Calculated properties

* amorphous phase of In-Ga-Zn-O with 2:1:2 cation stoichiometry, Zn atom (bonded to 4 O; 3.76 Å from the defect) at an O vacancy (charge 0; the missing O was bonded to 2 In and 2 Zn; nearest metals Zn at 1.6 Å, Zn at 1.7 Å, In at 1.9 Å, In at 2.6 Å and Ga at 3.4 Å): DFT-r2SCAN (remark: such values missed their lab check; a learned potential made the glass) ⁶⁷Zn NQCC (C_Q) 9.0 MHz, asymmetry ηQ of the quadrupole coupling tensor 0.70
* gas-phase reaction WHCl4 → WCl3 + HCl: PBE0-D3(BJ) (remark: not checked against measurements) molar enthalpy of reaction, Δ_rH_m, at 298 K 128.7 kJ mol⁻¹, ΔS_rxn at 298 K and 1 bar 141 J/(mol K)
* amorphous Al₂O₃ surface bearing 7.2 OH groups per nm², reaction O-H* + AlMe2(OiPr) → O-AlMe2* + iPrOH (AlMe2(OiPr) = isopropoxodimethylaluminium) at a full inhibitor layer of bis(dimethylamino)dimethylsilane (bound by SiMe2(NMe2)2 + H* → SiC4H12N* + C2H7N; 1.8 per nm²), less one molecule per cell,, 10 Pa gas pressure, 1.11 nm² cell: transition-state theory on r²SCAN+rVV10 (remark: not checked against measurements; one patch of a glass that a learned potential made; the slab has a lower form; with estimated vibrations) log10(net TOF / s⁻¹) at 150 °C, without competing reactions 3.0, log10(net TOF / s⁻¹) at 250 °C, without competing reactions 4.3, log10(net TOF / s⁻¹) at 350 °C, without competing reactions 4.3
* gaseous GeMe2(NH2), name: amidodimethylgermanium: B2GP-PLYP-D3(BJ)//ωB97X-D3(BJ) (remark: not checked against measurements) ionisation energy (vertical) 6.96 eV, adiabatic IE 5.91 eV, vertical first electron affinity 0.47 eV, adiabatic electron affinity Eea 1.17 eV, vertical detachment energy of the anion 1.92 eV
* amorphous In-Zn oxide (In:Zn = 1:1), O atom (of a hydroxyl; neighbours Zn at 2.13 Å (which has 4 O), In at 2.19 Å (6 O), In at 2.20 Å (6 O); H at 1.010 Å; 1.01 Å from the defect) at interstitial H (charge +1; as a hydroxyl; nearest metals Zn at 2.4 Å, Zn at 2.6 Å, In at 2.6 Å, In at 2.8 Å and In at 3.0 Å), 1 eV broadening, energy scale calibrated to ZnO's measured peak: r²SCAN with a full core hole (remark: such values missed their lab check; a learned potential made the glass) O K-edge absorption onset at a cross section of 0.25 Mb 533.09 eV, centroid energy of the O K-edge absorption spectrum between 528 and 548 eV 539.49 eV, X-ray absorption peak energy Ep (O K edge, 1st of 3 peaks) 534.8 eV, O K-edge XAS peak position (peak 2 of 3) 536.8 eV, O K-edge photoabsorption peak location (no. 3 of 3) 540.4 eV
* amorphous phase of In-Ga-Zn-O with 1:3:6 cation stoichiometry, Zn atom (bonded to 3 O and 1 H; to 4 O without the defect; 1.77 Å from the defect) at an O vacancy holding one H (charge -1; as H on metal; the missing O was bonded to 1 In, 1 Ga and 2 Zn; nearest metals Ga at 1.9 Å, Zn at 2.0 Å, Zn at 2.3 Å, In at 2.9 Å and Zn at 3.5 Å): DFT-r2SCAN (remark: such values missed their lab check; a learned potential made the glass; it may ionize in a larger cell; metals trap two of the electrons, and in HSE06 such forms are almost never as stable as charge +1) ⁶⁷Zn NQCC (C_Q) -27.0 MHz, asymmetry ηQ of the quadrupole coupling tensor 0.35
* rutile SnO2 [P42/mnm], vacancy of Sn next to interstitial H, charge -3, C1 but nearly Cs symmetry: PBEsol at r²SCAN's lattice (remark: further local modes may be missing) H–O bond length at the defect 0.996 angstrom, d(H···O) from the defect H to the closest acceptor it faces 2.321 angstrom
* free-standing (101) slab of tetragonal (P42/nmc) ZrO₂ with 2 cation layers, top and bottom surfaces each with 4 H₂O added per 45 Å², Miller indices of the 3.6 × 3.6 × 5.2 Å cell: one-shot HSE06 on r²SCAN+rVV10 orbitals and geometries (remark: not checked against measurements; sensitive to the arrangement of H; the k-mesh can miss a band edge) mean IE of the two faces 6.80 eV, EA (average of both surfaces) 0.94 eV, calculated energy gap (counting any surface states) 5.9 eV
* isolated system of one neutral boron atom and one neutral rubidium atom, lowest-energy state found, with respect to the isolated atoms: scalar-relativistic Hartree-Fock (remark: not checked against measurements) potential energy of interaction with the atoms 0.125 Å apart 8780.1 eV, potential energy of interaction with the atoms 0.15 Å apart 6336.6 eV, potential energy of interaction with the atoms 0.2 Å apart 3653.8 eV, potential energy of interaction with the atoms 0.25 Å apart 2350.1 eV, potential energy of interaction with the atoms 0.3 Å apart 1624.9 eV, potential energy of interaction with the atoms 0.35 Å apart 1144.1 eV
* single Sn atom on freestanding 1T-SnS₂ monolayer with two S vacancies at nearest sites on opposite faces, landing site, 46 atoms in the sheet supercell: HSE06+rVV10 on r²SCAN+rVV10 geometries HOMO level, with the atom-side vacuum level as zero -5.97 eV, ε_LUMO relative to E_vac on the atom's side -4.56 eV
* gas-phase dissociation AlCl2(StBu)⁻ → AlCl2⁻ + StBu: ωB97M-V//ωB97X-D3(BJ) (remark: not checked against measurements) 0 K dissociation energy 2.41 eV
* the reaction C2H2* + O* → CHC* + OH* on Co(0001): optB88-vdW//rev-vdW-DF2 (remark: the same calculation in rev-vdW-DF2 missed its lab check) activation barrier from reactants adsorbed at infinite separation 1.51 eV
* OH-terminated monoclinic HfO₂(1̄11) (2.3 terminal and 2.3 bridging OH nm⁻²), reaction O-H* + MoO2Cl2 → O-MoO2Cl* + HCl, 1.31 nm² surface unit cell: rev-vdW-DF2//r²SCAN+rVV10 (remark: not checked against measurements) reaction energy before product desorption, relative to the separated reactants -1.90 eV, reaction energy from the separated reactants to the separated products -1.46 eV, ΔE_des (gaseous product) 0.44 eV
* gaseous Sn(iPr)(NMe2)3⁻, doublet, anion of: tris(dimethylamido)(isopropyl)tin: ωB97X-D3(BJ) distance from central Sn to ligand C 2.206 angstrom, shortest center-to-ligand Sn-N distance 2.084 angstrom, center-to-ligand d_max(Sn–N) 2.209 angstrom, C–Sn–N valence angle 99 degrees, smallest N–Sn–N bond angle 92 degrees, largest nitrogen–tin–nitrogen bond angle 160 degrees
* 3-hexyne adsorbed on 4H-SiC(0001), with one OH on each top Si atom, non-dissociative adsorption, θ = 1.02 nm⁻²: r²SCAN+rVV10 (remark: an idealized termination) substrate deformation energy E_def,sub 0.03 eV, E_def(adsorbate) 0.00 eV, interaction energy of the deformed adsorbate and surface -0.55 eV, nonlocal dispersion contribution to the adsorption energy -0.35 eV
* zircon-type hafnium(IV) silicate, interstitial H, charge -1, C2h symmetry, local vibrational mode: the highest of 2: HSE06 at r²SCAN's lattice (remark: rough, as the stretch pulls hard on its neighbours) ω_harm 2207 cm⁻¹
* SiH₃⁻ formation from gaseous Mg(SiH₃)Cl by electron-induced ion-pair dissociation, leaving MgCl⁺: CCSD(T)//ωB97X-D3(BJ) (remark: not checked against measurements) thermochemical onset at 0 K 8.88 eV
* Ru(0001) with one hcp-bound O atom per four top-layer Ru atoms (2×2 periodicity), C atom (bonded to H, 2 C and Zr; one of 5 alike) of intact adsorbed ZrCp(NMe2)3, at a coverage of 0.99/nm²: r²SCAN+rVV10 r(C-H) 1.08 angstrom, d(C–C) 1.41 angstrom, r(C-Zr) 2.58 angstrom, height above the topmost non-hydrogen atom of the adsorbate-free surface 4.0 angstrom
* TiN(001)/a-Ta₂O₅/TiN(001) stack with 5.2 × 10¹⁴ cm⁻² of additional O, int. 1: DFT-r2SCAN (remark: one small model of the interface) area-normalized count of N–Ta bonds linking electrode and oxide 0.9 per nm², average length of interfacial N-Ta bonds between electrode and oxide 2.81 angstrom, area-normalized count of Ti–O bonds linking electrode and oxide 11.2 per nm², average length of interfacial Ti-O bonds between electrode and oxide 1.88 angstrom
* the Al vacancy on Al-terminated L12 Al3Zr(110), ideal cut, lowest-energy termination: DFT-r2SCAN (remark: not checked against measurements) Vineyard attempt frequency across [001] 6.3 THz, imaginary frequency at the top of the migration barrier across [001], given as a positive number 3.5 THz
* Ge–H oxidation reaction of GeH(GeH₃)₂-H (a model cluster for germanium) with the ClO⁻ ion in aqueous solution, 3 extra explicit waters, c(etchant) = 1 mol/L, oxidation in one step: ωB97M-V/SMD//B3LYP-D4 (remark: this method missed its lab check) relative electronic energy of the pre-reactive complex (separated reactants set to zero) -25.8 kJ mol⁻¹, electronic energy of the transition state relative to the separated reactants (Ge-O forms, H-O forms, Ge-H breaks and O-Cl breaks) 66.2 kJ/mol, electronic energy change from the isolated reactants to the product complex -392.4 kJ mol⁻¹
* alpha-quartz silicon(IV) oxide [P3₂21], O-site vacancy next to Hf on the Si site, charge +1, spin 1/2, about C1 symmetry, nucleus: Hf with 3 O at 1.88 Å, part of the defect, 3.02 Å from the atom with the most spin: DFT-HSE06 (remark: this charge is never the stable one) Voronoi spin population of the atom 0.286 electrons, PAW-sphere s spin population of the atom 0.009 electrons, p contribution to the site's PAW-sphere spin magnetisation 0.015 electrons, atomic d spin population ρd (PAW sphere) 0.088 electrons
* Ga₄NiY [Cmcm], structure optimized with r2SCAN, axes chosen so that b > c > a: DFT-r2SCAN G/A (ballistic) across (111) 0.516 ×10¹⁵ S/m²
* W(110)-(2×1)-O (0.5 ML, threefold hollow sites), reaction aniline → C6H6N* + H* (by C-H scission, with the H going to the surface's O), 1.13 nm² surface unit cell: r²SCAN+rVV10 (remark: not checked against measurements) reaction energy before product desorption, relative to the separated reactants -0.38 eV
* loss of one F atom from adsorbed CH₃F to the surface, forming CH₃* and F*, on Si-terminated TaSi₂(101̄2): rev-vdW-DF2 (remark: not checked against measurements) reaction energy relative to isolated adsorbed species, without coadsorbate interactions -2.08 eV
* trigonal lithium metaniobate, Mo on the Li site: G0W0 from r²SCAN + r²SCAN relaxation energies (remark: less sure for a partly filled d or f shell; an unsure finite-size correction; the host's gap is unsure; not converged with the cell's size; not checked against measurements) (+5/+4) thermodynamic transition level above the valence band edge 2.64 eV
* h-BN-like AlN with 33.3% Lu substitution on the cation sublattice, layers constrained to be planar, wz (0001) in-plane lattice, ε∥ = +2%, 1 SQS, Al₃₂Lu₁₆N₄₈: r²SCAN+rVV10 Al effective coordination number 3.7, mean Al bond length 1.905 angstrom, Lu effective coordination number 4.5, mean Lu bond length 2.159 angstrom, N effective coordination number 3.6, mean N bond length 1.961 angstrom
* isolated system of one neutral neon atom and one neutral arsenic atom, lowest state identified, spin-unrestricted SCF: scalar-relativistic r²SCAN spin-squared expectation value ⟨S²⟩ at 2.8 Å 3.75, spin-squared expectation value ⟨S²⟩ at 3 Å 3.75, spin-squared expectation value ⟨S²⟩ at 3.25 Å 3.75
* gas-phase dissociative ionization e⁻ + PbMe2 → PbMe⁺ + CH3 + 2 e⁻: B2GP-PLYP-D3(BJ)//ωB97X-D3(BJ) (remark: not checked against measurements) thermochemical onset at 0 K 8.57 eV
* the reaction MoHO2F* + H* → MoO2F* + H2* on Mo(110): rev-vdW-DF2 (remark: this method missed its lab check; only an estimate, as no saddle converged) activation barrier from reactants adsorbed at infinite separation 1.61 eV
* L12 Al3Lu [Pm-3m]: DFT-HSE06 (remark: not checked against measurements) SF, summed over both spins 23.2 Å⁻², ⟨vF⟩ 11.4 ×10⁵ m/s, density of states at the Fermi level 0.258 states/(eV atom)
* 8-cation-layer CeO₂(110) slab (fluorite, Fm-3m) in vacuum, after adsorption of 1 NH₃ per 42 Å² on each of the two surfaces: PBEsol on r²SCAN+rVV10 geometries (remark: not checked against measurements; sensitive to the arrangement of H) vacuum-level difference ΔE_vac between the two sides (absolute value) 0.00 eV